Simulation summary

Task: estimate the DFT-PBEsol result for a 2D sheet of PtTa₃S₈ (remark: doubtful: it includes the strain energy of another functional's geometry).
Answer: energy of mixing from TaS2 and PtS2 as such sheets 103.8 meV/atom